Calculated properties

At the r²SCAN level, orthorhombic PtSr (Pnma, no. 62) shows a net magnetic moment μ of 0.00 μ_B/atom.

According to r²SCAN, Pd4Pt3Cu4 (R-3m) (remark: the magnetic order is undecided) has a net magnetic moment μ of 0.10 μ_B/atom.

According to r2SCAN+D4, monoclinic AuCl (P2_1/m, no. 11) has a net magnetic moment μ of 0.00 μ_B/atom.

At the PBE level, Sc2MnGe2 (P4/mbm) shows a net magnetic moment μ of 0.00 μ_B/atom.

According to r2SCAN+U, orthorhombic MnAgF3 (Fddd, no. 70) (remark: the magnetic order is undecided) has a net magnetic moment μ of 1.00 μ_B/atom.

According to r²SCAN, hexagonal Na3Ta3O12B2 (P-62m, no. 189) has a net magnetic moment μ of 0.00 μ_B/atom.

At the r2SCAN+rVV10 level, cubic Pb3CaSe4 (Pm-3m, no. 221) shows a net magnetic moment μ of 0.00 μ_B/atom.

According to r²SCAN, trigonal Mo2Tl3NaO8 (P-3m1, no. 164) has a net magnetic moment μ of 0.00 μ_B/atom.

According to r²SCAN, tetragonal CuNiYSi2 (I-4m2, no. 119) has a net magnetic moment μ of 0.00 μ_B/atom.

At the HSE06 level, monoclinic Y2TlCl7 (Cm, no. 8) shows a net magnetic moment μ of 0.00 μ_B/atom.

According to r²SCAN, rhombohedral PtCo3Fe (R3m, no. 160) has a net magnetic moment μ of 1.86 μ_B/atom.

At the r2SCAN+U+rVV10 level, CdI2-type MnI2 shows a net magnetic moment μ of 0.00 μ_B/atom.

At the r²SCAN level, tetragonal MnCaC (P4_2/nnm, no. 134) shows a net magnetic moment μ of 0.00 μ_B/atom.

At the r²SCAN level, cubic Cr2FeN4 (Fd-3m, no. 227) shows a net magnetic moment μ of 1.13 μ_B/atom.

According to HSE06+D3, hexagonal NbNaS2 (P6_3/mmc, no. 194) has a net magnetic moment μ of 0.00 μ_B/atom.

According to r2SCAN+U, orthorhombic FeK2O3 (Cmcm, no. 63) (remark: the magnetic order is undecided) has a net magnetic moment μ of 0.00 μ_B/atom.

According to r²SCAN, Li2Mg2GeO5 (Cmc21) has a net magnetic moment μ of 0.00 μ_B/atom.

At the r²SCAN level, orthorhombic MnMoSi (Amm2, no. 38) shows a net magnetic moment μ of 0.00 μ_B/atom.

At the r²SCAN level, orthorhombic AlHTe (I2_12_12_1, no. 24) shows a net magnetic moment μ of 0.00 μ_B/atom.

At the HSE06 level, LuAlO3 (R-3) shows a net magnetic moment μ of 0.00 μ_B/atom.

According to r²SCAN, monoclinic FeTiScSi2 (C2/m, no. 12) has a net magnetic moment μ of 0.00 μ_B/atom.

According to r2SCAN+rVV10, tetragonal Mg4TeSe2S (I-42m, no. 121) has a net magnetic moment μ of 0.00 μ_B/atom.

According to r²SCAN, orthorhombic AuLiB2S5 (C222_1, no. 20) has a net magnetic moment μ of 0.00 μ_B/atom.

At the r²SCAN level, monoclinic BaSi2O2N2 (P2_1, no. 4) shows a net magnetic moment μ of 0.00 μ_B/atom.